Simulation summary

GaF3(01-12) slab at its fivefold-coordinated site, reaction Ga* + 3 F* + 2 PEt3(g) → Ga vacancy + GaF3(PEt3)2(g) at a top Ga atom (originally bonded to 5 F), 2.01 nm² cell by RPBE//r²SCAN+rVV10 (remark: not checked against measurements) -> overall reaction energy per atom removed 0.60 eV